DFT results

## N$_{2}$H$_{4}$/Mo(111)
detailed balance with unit sticking on RPBE//rev-vdW-DF2 results
remark: the same calculation in rev-vdW-DF2 missed its lab check on binding energies
log10 k$_{des}$ (s⁻¹) at 200 °C: 10.1
log10 k$_{des}$ (s⁻¹) at 300 °C: 11.2
log10 k$_{des}$ (s⁻¹) at 400 °C: 12.0